Compound  Symmetry  System  Functional  Work function Φ [eV]
ScCo3Al6Si2  P6/mmm  (20-21) surface  r2SCAN  4.29
tetragonal CuHf(1 1 0) slab  P4/nmm  -  PBEsol  4.28
rhombohedral La$_{2}$Mn$_{2}$Ni$_{15}$(10$\bar{1}$1) slab  R$\bar{3}$m  -  r2SCAN  3.61
orthorhombic B$_{8}$Ga$_{2}$In$_{2}$Ti$_{7}$(0 1 0) slab  Pmn2$_{1}$  -  r2SCAN  4.36
trigonal Al$_{2}$Hf$_{2}$Ir$_{3}$LiRu$_{2}$SiZr(11$\bar{2}$0) slab  P3m1  -  r2SCAN  3.70
cubic As$_{6}$Ru$_{7}$Ti$_{4}$(2 1 1) slab  Im$\bar{3}$m  -  r2SCAN  4.35
orthorhombic InPdSn(1 1 0) slab  Cmce  -  r2SCAN  4.47
HfC3  P-3  (0001) surface  r2SCAN  3.44
orthorhombic Pd$_{2}$Sr$_{2}$Zn(1 1 2) slab  Immm  -  r2SCAN  2.80
monoclinic GeLa$_{3}$Te$_{2}$(1 0 $\bar{1}$) slab  C2/m  -  r2SCAN+rVV10  3.04
tetragonal FeNiSi$_{2}$Y(0 0 1) slab  I$\bar{4}$m2  -  r2SCAN  2.87
Ta2WC3  Pnma  (101) surface  r2SCAN  4.73